GAM run on Bi₃O₉RuTi₂ [P3̄m1] finished: DOS within ~0.4 eV of E_F = 0.268 states/eV per atom
r2SCAN+D3(BJ) run on trifluorophosphine [Ama2], (100) in-plane biaxial strain of -1.5% finished: electron band mass = 2.00 m_e
r2SCAN run on B₃CTi₄ [Pm3̄m] finished: formation energy per atom = -0.51 eV/atom
PET-OMat-S (machine-learned potential) run on BaCo₂In₈Rh₄Sr [P2/m] finished: formation energy per atom = -0.24 eV/atom
LAK run on chalcopyrite magnesium silicon nitride [I4̄2d], (001) in-plane biaxial strain of +2.4% finished: strain-induced change in total energy = 7.363 meV atom⁻¹, average in-plane normal stress (+ tensile, − compressive) = 4.573 GPa
r2SCAN run on BaFNaSe [P4/nmm] finished: volume per atom = 24.2 A^3/atom
HSE06 run on HgPt₂Sc [P4/mmm] (remark: doubtful: it includes the strain energy of another functional's geometry) finished: formation energy per atom = -0.83 eV/atom
r2SCAN run on BeSe₄Zn₃ [P4̄3m], +1.5% uniaxial deformation along [001] finished: hole eff. mass (directional harmonic avg.) = 0.372 m_e, strain-induced change in total energy = 0.930 meV atom⁻¹, longitudinal stress in uniaxial tension (+) or compression (−) = 0.950 GPa
PET-OMat-S (machine-learned potential) run on BaNiO₆SrV [F4̄3m] (remark: without LO-TO splitting) finished: highest phonon wavenumber at q = 0 (without LO–TO splitting) = 686 cm-1
HSE06 run on NaAg2AlF6 [Fm-3m], at 6 GPa finished: unit-cell parameter a = 7.793 Å, volumetric mass density = 5.329 g/cm3, average nearest-neighbor distance ⟨d_NN⟩ = 2.012 Å, shortest F–neighbor distance in the first coordination shell = 1.784 Å, longest F–neighbour distance in the first coordination sphere = 1.784 Å, volumetric change = -7.593 %
HSE06+D3 run on C₁₀H₁₀F₆ClN₂P [C2/m] finished: average nearest-neighbor distance at the 2-coordinate Cl site = 1.950 Å
optB88-vdW run on Al₅As₄P [Imm2] (remark: doubtful) finished: electron band mass = 0.39 m_e
LDA run on Mg6AgGa2 [P-62m] finished: calculated E_gap = 0.00 eV
TM run on CS₁₄ [R3̄m], P = 1 GPa finished: hole eff. mass (directional harmonic avg.) = 2.665 m_e
vdW-DF3-opt1 run on AuIn₄Pd₇ [P6̄m2] finished: DOS within ~0.4 eV of E_F = 0.358 states/eV per atom
HSE06 run on Al₃As₄In₃Sb₂ [Cm] finished: calculated lowest direct bandgap = 0.638 eV